Simulation summary

Q: What does r²SCAN give for Cu substituting for Ni (CuNi) in FeNiAs [P-62m, No. 189] (1 in 9) (remark: not the ground state; doubtful: it relaxed to a cell whose proportions differ from the given one's by over 8%)?
A: The substitution energy is 0.66 eV.

Q: What does MACE-MPA-0 (machine-learned potential) give for Sn substituting for Cr in NbCrN [P4/nmm] (1 in 8)?
A: The substitution energy is 2.03 eV.

Task: estimate the PBEsol result for Pd substituting for Rh (PdRh) (9-fold site) in YRh$_4$Ga$_6$ [P-6m2, No. 187] (1 in 12).
Answer: substitution energy 0.05 eV

Task: estimate the r2SCAN+rVV10 result for Cd substituting for Al in RbAlC2O6 [R-3] (1 in 4).
Answer: substitution energy 7.01 eV

Q: What does r²SCAN give for the point defect Zn_{Al} (next to 6 Al, 3 Cu and 3 W) in ordered W0.5Mo0.5CuAl4 [#149] (substituted fraction x = 1/24)?
A: The substitution energy is 0.49 eV.

Task: estimate the PET-OMat-S+D3(BJ) (machine-learned potential) result for P substituting for Se (PSe) (site 2 of 6) in BiAs$_3$Se$_6$ [P2$_1$/m, No. 11] (1 in 24) (remark: doubtful: it relaxed to a cell whose proportions differ from the given one's by over 8%).
Answer: substitution energy 1.07 eV

Q: What does rVV10 give for Cd substituting for Sn in SnSb2Te4 [R-3m] (1 in 4)?
A: The substitution energy is 0.09 eV.

Task: estimate the PBEsol result for vanadium substituting for Pb in LiGaPb$_2$O$_6$ [P-31m, No. 162] (1 in 6) (remark: doubtful).
Answer: substitution energy -4.99 eV

Q: What does r²SCAN give for Ir substituting for Ni (IrNi) in Cu3Au-type Ni$_3$Sn (1 in 24)?
A: The substitution energy is 0.28 eV.

Q: What does HSE06 give for C substituting for N in MnN4H8Cl2 [C2/m] (1 in 12)?
A: The substitution energy is 1.16 eV.

Task: estimate the HSE06 result for Lu substituting for Ba (LuBa) in BaLaSi$_2$ [P2$_1$/m, No. 11] (1 in 8).
Answer: substitution energy 0.42 eV

Task: estimate the HSE06 result for Ga substituting for In (GaIn) (next to 4 In and 8 Ti) in Ti$_5$In$_3$ [Cmmm, No. 65] (1 in 12).
Answer: substitution energy -0.32 eV

Task: estimate the PBEsol result for Ga substituting for In (GaIn) (7-fold site) in Pt$_3$In$_4$ [R-3m, No. 166] (1 in 16).
Answer: substitution energy -0.24 eV

Task: estimate the r2SCAN+SOC result for Se substituting for S (SeS) (site 2 of 8) in Hf$_4$ZrS$_8$Te$_2$ [P3m1, No. 156] (1 in 24) (remark: doubtful: it includes the strain energy of another functional's geometry).
Answer: substitution energy 0.38 eV

Task: estimate the MS-PBEl result for Ta substituting for Zr (TaZr) in Zr$_2$PdAl$_3$ [R-3m, No. 166] (1 in 8) (remark: doubtful: it includes the strain energy of another functional's geometry).
Answer: substitution energy 0.90 eV

Q: What does r²SCAN give for Mg substituting for Nb in C15 NbCr2 [Fd-3m] (1 in 8)?
A: The substitution energy is 0.93 eV.